{"formula": "InAl2N3", "sg": "Cm", "xc": "GGA-PBE", "mean electron mass [electron masses]": 0.21}
{"formula": "Cd6 S5 Se1", "sg": "P31m, No. 157", "xc": "GGA-PBEsol", "mean electron mass [electron masses]": 0.11}